First-principles data

With DFT-r2SCAN, we obtain for Au1 Pd2 Sn2 (P3m1) a N(EF) including spin-orbit coupling of 0.34 per eV per atom.
Calculations on Au3 Ba2 Ca2 (C2/m) with DFT-r2SCAN yield a N(EF) including spin-orbit coupling of 0.58 per eV per atom.